Calculated properties

Calculations on W thermal ALD on W(110) with WCl5 as the precursor and Zn(C2H5)2 as the co-reactant (doses: 10 Pa for 2 s then 100 Pa for 10 s, with 5 s purges) with a mean-field microkinetic model on r2SCAN+rVV10//rev-vdW-DF2 (worse than guessing on published processes) (remark: this model missed its lab check; no growth of W, with solid C favoured; that may be false, as this functional puts deposition too far uphill) yield a net W growth per cycle (100 °C) of 0.00 atoms/nm², a net W growth per cycle (300 °C) of 0.00 atoms/nm² and a net W growth per cycle (400 °C) of 0.00 atoms/nm².